{"formula": "Mo((CH3)3CN)2(N(CH3)2)2* → Mo((CH3)3CN)(N(CH3)2)2* + (CH3)3CN* step on Mo(110) with a preadsorbed CO layer of 4.6 nm⁻²", "case": "1.75 nm² surface supercell", "xc": "rev-vdW-DF2", "remark": "this method missed its lab check on clean surfaces' barriers", "activation barrier from the adsorbed reactant [eV]": 0.69, "energy of the transition state less that on the clean surface, both relative to the gas [eV]": 0.21}
{"formula": "reaction SiI3N(C(CH3)(NCH3))(CH3)* → Me-amd* + SiI3* on Ni/Si-terminated NiSi(010) (axes b < a < c)", "case": "Me-amd: N,N'-dimethylacetamidinate", "xc": "optB88-vdW//rev-vdW-DF2", "remark": "the same calculation in rev-vdW-DF2 missed its lab check; a lower, chelated state may have been missed; the path may rise further; only an estimate, as no saddle converged; further bonds break past the saddle", "activation barrier from the adsorbed reactant [eV]": 0.40}
{"formula": "surface reaction Ni(CH2CHCH2)2(a) → Ni(CH2CHCH2)(CH2CHCH)(a) + H(a) on the Si termination of NiSi2(111) in the presence of 15.6 preadsorbed Si atoms per nm²", "case": "1.15 nm² surface supercell", "xc": "rev-vdW-DF2", "remark": "this method missed its lab check on clean surfaces' barriers; the surface itself rearranges; the layer rearranges into a higher form than its reference, and a lower one may exist", "activation barrier from the adsorbed reactant [eV]": 1.22, "energy of the transition state relative to the gas-phase reactant [eV]": -0.75, "energy of the transition state less that on the clean surface, both relative to the gas [eV]": 0.80}
{"formula": "the reaction MoOBr2* → MoOBr* + Br* on Si-terminated Mo5Si3(110)", "xc": "rev-vdW-DF2", "remark": "this method missed its lab check", "activation barrier from the adsorbed reactant [eV]": 0.99}